Simulation summary

formula; space group; case; functional; remark; result; experiment
Hf4PdCu; No. 123; -; r2SCAN+D3(BJ)-ATM; -; cell volume per atom 18.7 Å3/atom; -
Ba2ZrSnO6; No. 225; -; HSE06; -; mixing energy relative to BaZrO3 and BaSnO3 in the I4/mcm structure -23.91 meV atom⁻¹; -
SrGe2As2; -; neutral Sr monovacancy in a sheet, 35-atom supercell; HSE06; -; CBM depth below vacuum 4.76 eV; -
ordered GeSe0.5Te0.5 (010) surface; No. 8; t_film = 4.0 Å; PBEsol; -; computed lowest direct bandgap 0.704 eV; -
CaCdI4; No. 12; 2D sheet, 1L; GW (G₀W₀@r2SCAN); -; computed lowest direct bandgap 5.162 eV; -
HfZr2CN2; No. 139; Si-for-C substitution, on 1 of 5 sublattice sites; rMGGAC; -; D(E) averaged from about 0.4 eV below to about 0.4 eV above EF 0.261 states/eV per atom; -
SrTa2O6; P-31m; (11-20) surface, 7.9 Å film; HSE06; -; computed lowest direct bandgap 5.914 eV; bulk SrTa2O6 (orthorhombic, Pnma): band gap = 4.4 eV
MgBe2N2; P-3m1; (10-11) surface, 9.1 Å film; r2SCAN; -; computed lowest direct bandgap 3.175 eV; -
chalcopyrite cadmium germanium arsenide; -; Te-for-Cd substitution, on 1 of 8 sublattice sites; r2SCAN; -; ΔE_sub 2.15 eV; -
GaSe2; P-1; sheet, 4 layers; HSE06+D3; -; computed energy gap 1.41 eV; -
Ag2HfP2; No. 12; -; HSE06; doubtful; computed energy gap 0.22 eV; -
HfCuZn; No. 189; -; PET-OMAD-S (machine-learned potential); -; softest optical mode frequency at q = 0 (negative if unstable) 97.81 cm⁻¹; -
Ca2Pd3AuSi4; P-4m2; neutral Pd-on-Ca antisite, 30-atom cell, from the pure elements; PET-OMAD-S (machine-learned potential); -; defect formation enthalpy ΔHf 2.43 eV; -
tetragonal rutile tin dioxide; -; -; HSE06; -; "lattice parameter a 4.755 Å; unit cell dimension c 3.188 Å"; a = 4.737, c = 3.186 Å (rutile, 298 K)
ordered Mg0.2Hg0.8Te (010) surface; No. 160; t_film = 6.9 Å; r2SCAN; doubtful: the cell's symmetry or starting geometry may have kept it from a lower structure; ionisation energy 5.21 eV; -
Al2SnWO8; No. 8; Sb-for-Sn substitution, on 1 of 4 sublattice sites; r2SCAN; -; "total magnetic moment per cell 1 μ_B; highest spin moment of any atom 0.361 μ_B"; -
Pt6Ag3AuCu4; P1; -; HSE06; -; D(E) averaged from about 0.4 eV below to about 0.4 eV above EF 0.346 states/eV per atom; -
ZnSbI; No. 63; neutral antisite I on the Zn sublattice, 30-atom supercell; r2SCAN+D3(BJ); -; "average outward displacement of the defect's nearest neighbors 0.445 Å; displacement d_max of the most displaced host atom 0.563 Å"; -
Sr2Bi2O5; No. 62; -; r2SCAN; -; cell volume per atom 19.0 Å3/atom; -
Mo3Se4Te2; Cm; -; rVV10; -; computed energy gap 0.72 eV; -
Sr8Ca; No. 139; -; BLYP; -; D(E) averaged from about 0.2 eV below to about 0.2 eV above EF 1.399 states/eV per atom; -
ScZrRuGa (110) surface; No. 99; t_film = 11.5 Å; r2SCAN; -; computed energy gap 0.00 eV; -
Ca2GaBi4; No. 139; -; HSE06; doubtful; D(E) averaged from about 0.4 eV below to about 0.4 eV above EF 0.363 states/eV per atom; -
PtPd2In; No. 123; -; r2SCAN; -; D(E) averaged from about 0.4 eV below to about 0.4 eV above EF 0.725 states/eV per atom; -
Zn3Al2Te6; No. 146; neutral Zn monovacancy, 33-atom host supercell, chemical potentials taken from the elemental phases; AM05; doubtful: it includes the strain energy of another functional's geometry; defect formation enthalpy ΔHf 1.33 eV; -
WPd3 (100) surface; No. 139; t_film = 5.8 Å; TM; doubtful: it includes the strain energy of another functional's geometry; specific surface energy 2.75 J m-2; -
Cd4HgSeTe4; No. 8; vanadium-for-Cd substitution (site 4 of 4), on 1 of 12 sublattice sites; PBEsol; -; ΔE_sub 1.47 eV; -
RbKGeF6; No. 156; -; PBEsol; -; cell volume per atom 15.0 Å3/atom; -
NiCu3; No. 123; neutral O at an interstitial site, 32-atom supercell, Ni-rich conditions; PBEsol; -; defect formation enthalpy ΔHf 0.59 eV; -
YScAgZn; F-43m; -; r2SCAN; -; "lattice parameter a 6.994 Å; crystal density 5.963 g/cm^3; mean nearest-neighbour distance 3.028 Å; separation of the closest pair of atoms 3.028 Å"; -
scandium niobate (ScNbO4); No. 15; (110) face, t_film = 9.0 Å; HSEsol; -; ionisation energy 7.01 eV; -
CsRb3Br4F4; No. 38; -; r2SCAN+D4; -; computed energy gap 2.63 eV; -